Simulation summary

Task: estimate the r2SCAN+rVV10 result for melt-quenched amorphous aluminum hafnium scandium oxide (Al0.5Hf0.29Sc0.21O1.645) (remark: a learned potential made the glass).
Answer: mean Born effective charge of aluminum 2.90 e, mean Born effective charge of hafnium 4.68 e, mean Born effective charge of oxygen -2.17 e and mean Born effective charge of scandium 3.62 e

Task: estimate the r2SCAN+rVV10 result for melt-quenched amorphous silicon boron calcium lanthanum oxide (Si0.52B0.3Ca0.1La0.08O1.71) (remark: a learned potential made the glass).
Answer: mean Born effective charge of boron 2.19 e, mean Born effective charge of calcium 2.34 e, mean Born effective charge of lanthanum 3.76 e, mean Born effective charge of oxygen -1.68 e and mean Born effective charge of silicon 3.25 e

Task: estimate the r2SCAN+rVV10 result for amorphous Si37Ti32Nb31 oxide (remark: a learned potential made the glass).
Answer: mean Born effective charge of niobium 5.73 e, mean Born effective charge of oxygen -2.17 e, mean Born effective charge of silicon 3.84 e and mean Born effective charge of titanium 4.60 e

Task: estimate the r2SCAN+rVV10 result for melt-quenched amorphous Ti-Nb-O (cation ratio Ti:Nb = 92:8) (remark: a learned potential made the glass).
Answer: mean Born effective charge of niobium 6.51 e, mean Born effective charge of oxygen -2.70 e and mean Born effective charge of titanium 5.39 e

Task: estimate the r2SCAN+rVV10 result for melt-quenched amorphous tin gallium oxide (Sn0.51Ga0.49O1.755) (remark: a learned potential made the glass).
Answer: mean Born effective charge of gallium 3.07 e, mean Born effective charge of oxygen -2.04 e and mean Born effective charge of tin 4.09 e

Task: estimate the r2SCAN+rVV10 result for melt-quenched amorphous hafnium scandium oxide (Hf0.64Sc0.36O1.82) (remark: a learned potential made the glass).
Answer: mean Born effective charge of hafnium 4.97 e, mean Born effective charge of oxygen -2.49 e and mean Born effective charge of scandium 3.81 e

Task: estimate the r2SCAN+rVV10 result for melt-quenched amorphous aluminum yttrium silicon oxide (Al0.45Y0.3Si0.25O1.625) (remark: a learned potential made the glass).
Answer: mean Born effective charge of aluminum 2.74 e, mean Born effective charge of oxygen -1.92 e, mean Born effective charge of silicon 3.13 e and mean Born effective charge of yttrium 3.64 e

Task: estimate the r2SCAN+rVV10 result for amorphous Si61Al39 oxide (remark: a learned potential made the glass).
Answer: mean Born effective charge of aluminum 2.67 e, mean Born effective charge of oxygen -1.64 e and mean Born effective charge of silicon 3.15 e